Simulation summary

HSE06 ΔSCF on r2SCAN+rVV10 geometries gives a surface Ga atom (bonded to 3 O, and to N of the adsorbate; 0.2 Å below the adsorbate-free surface's top heavy atom; one of 3 alike) beside intact adsorbed HfCp(NMe2)3 on adsorbate-free β-Ga2O3(010) (surface coverage 0.73 nm⁻²) (remark: its lab check passed, but had no case like this; the surface is metastable, as it has a lower form; partly dissociated, with a bond stretched by over 18%; a bond of the surface opens) a core-level Ga 2p3/2 binding-energy shift (relative to the substrate's own line) of -0.14 eV.
HSE06 ΔSCF on r2SCAN+rVV10 geometries gives a surface Ga atom (bonded to 3 As, and to Cl of the adsorbate; 0.4 Å below the adsorbate-free surface's top heavy atom; one of 2 alike) beside intact adsorbed TiCl4 on bare GaAs(110) surface (surface coverage 0.74 nm⁻²) (remark: its lab check passed, but had no case like this) a core-level Ga 2p3/2 binding-energy shift (relative to the substrate's own line) of 0.36 eV.
PBEsol ΔSCF on r2SCAN+rVV10 geometries gives a Ga atom (in CH4GaO; bonded to O and C, and to 2 O of the surface) of the adsorbed product of the step O-GaMe2* + H2O → O-GaMe(OH)* + CH4 (earlier: GaMe3 binds at O-H and loses Me as CH4) on hydroxylated wurtzite ZnO(0001), with 5.6 bridging OH per nm² (coverage 0.92 per nm²) (remark: not checked against measurements; the slab has an unscreened polarization field; the product may have lower forms) a core-level Ga 2p3/2 binding-energy shift (relative to Ga bonded to 3 C in gaseous GaMe3) of -2.90 eV.
RPBE ΔSCF on r2SCAN+rVV10 geometries predicts that a Ga atom (in C2H6Ga; bonded to 2 C, and to 4 W of the surface) of the adsorbed product of the step GaMe3 → GaMe2* + Me* on clean W(110) (surface coverage 0.88 nm⁻²) (remark: not checked against measurements; the product may have lower forms) has a core-level Ga 2p3/2 binding-energy shift (relative to Ga bonded to 3 C in gaseous GaMe3, after adding the adsorbate-free surface's work function) of -2.22 eV.
PBEsol ΔSCF on r2SCAN+rVV10 geometries gives a Ga atom (in C4H10Ga; bonded to 2 C, and to N and Ti of the surface) of the adsorbed product of the step GaEt3 → GaEt2* + Et* on bare TiN(100) (coverage 0.86 per nm²) (remark: not checked against measurements; the product may have lower forms) a core-level Ga 2p3/2 binding-energy shift (relative to Ga bonded to 3 C in gaseous GaEt3, after adding the adsorbate-free surface's work function) of -3.57 eV.
HSE06 ΔSCF on r2SCAN+rVV10 geometries gives a Ga atom (in C4H10Ga; bonded to 2 C, and to 2 O of the surface) of the adsorbed product of the step O-H* + GaEt3 → O-GaEt2* + C2H6 on hydroxylated monoclinic HfO2(-111), with 2.3 terminal OH and 2.3 bridging OH per nm² (coverage 0.76 per nm²) (remark: not checked against measurements; the product may have lower forms) a core-level Ga 2p3/2 binding-energy shift (relative to Ga bonded to 3 C in gaseous GaEt3) of -0.95 eV.
r2SCAN ΔSCF on r2SCAN+rVV10 geometries predicts that a surface Ga atom (bonded to 3 As, and to N of the adsorbate; 0.6 Å below the adsorbate-free surface's top heavy atom) beside intact adsorbed N2H4 on bare In0.5Ga0.5As(110) surface (surface coverage 0.69 nm⁻²) (remark: its lab check passed, but had no case like this; the alloy is an ordered stand-in) has a core-level Ga 2p3/2 binding-energy shift (relative to the substrate's own line) of -0.03 eV, an initial-state part of the Ga 2p3/2 shift (relative to the substrate's own line) of -0.29 eV and a final-state (screening) part of the Ga 2p3/2 shift (relative to the substrate's own line) of 0.26 eV.
HSE06 ΔSCF on r2SCAN+rVV10 geometries gives a Ga atom (in C2H6GaO; bonded to O and C, and to 2 O of the surface) of the adsorbed product of the step O-GaEt2* + H2O → O-GaEt(OH)* + C2H6 (earlier: GaEt3 binds at O-H and loses Et as C2H6) on amorphous InGaZnO4 with a surface OH density of 6.9 nm⁻² (surface coverage 0.86 nm⁻²) (remark: not checked against measurements; one small patch, and a learned potential made the glass; the surface is metastable, as it has a lower form; the product may have lower forms) a core-level Ga 2p3/2 binding-energy shift (relative to Ga bonded to 3 C in gaseous GaEt3) of -0.66 eV.
r2SCAN ΔSCF on r2SCAN+rVV10 geometries gives a Ga atom (in CH3Ga; bonded to C, and to 3 Pt of the surface) of reacted GaMe3 (split into CH3Ga (on Pt) and 2 × CH3 (on Pt)) on clean Pt(111) (surface coverage 0.94 nm⁻²) (remark: not checked against measurements; other products may be lower) a core-level Ga 2p3/2 binding-energy shift (relative to Ga bonded to 3 C in gaseous GaMe3, after adding the adsorbate-free surface's work function) of -1.11 eV, an initial-state part of the Ga 2p3/2 shift (relative to Ga bonded to 3 C in gaseous GaMe3, after adding the adsorbate-free surface's work function) of 1.98 eV and a final-state (screening) part of the Ga 2p3/2 shift (relative to Ga bonded to 3 C in gaseous GaMe3, after adding the adsorbate-free surface's work function) of -3.09 eV.
PBEsol ΔSCF on r2SCAN+rVV10 geometries predicts that a surface Ga atom (bonded to 3 N, and to O of the adsorbate; level with the adsorbate-free surface's top heavy atom) beside intact adsorbed O3 on bare GaN(10-10) surface (surface coverage 1.01 nm⁻²) (remark: its lab check passed, but had no case like this; at best metastable, as a reacted form is lower) has a core-level Ga 2p3/2 binding-energy shift (relative to the substrate's own line) of 0.42 eV.
PBEsol ΔSCF on r2SCAN+rVV10 geometries predicts that a Ga atom (in a molecule with no bond to the surface; bonded to 3 C) of intact adsorbed GaEt3 on clean Rh(111) (surface coverage 1.01 nm⁻²) (remark: not checked against measurements; at best metastable, as a reacted form is lower; a charge-transfer final state, so the main line may lie higher) has a core-level Ga 2p3/2 binding-energy shift (relative to Ga bonded to 3 C in gaseous GaEt3, after adding the adsorbate-free surface's work function) of -0.46 eV.
r2SCAN ΔSCF on r2SCAN+rVV10 geometries predicts that a Ga atom (in C2H6Ga; bonded to 2 C, and to 2 O of the surface) of reacted GaMe3 (split into C2H6Ga (on O) and CH3 (on Al)) on bare a-Al2O3 (surface coverage 0.90 nm⁻²) (remark: not checked against measurements; one small patch, and a learned potential made the glass; other products may be lower) has a core-level Ga 2p3/2 binding-energy shift (relative to Ga bonded to 3 C in gaseous GaMe3) of -0.26 eV, an initial-state part of the Ga 2p3/2 shift (relative to Ga bonded to 3 C in gaseous GaMe3) of 0.54 eV and a final-state (screening) part of the Ga 2p3/2 shift (relative to Ga bonded to 3 C in gaseous GaMe3) of -0.80 eV.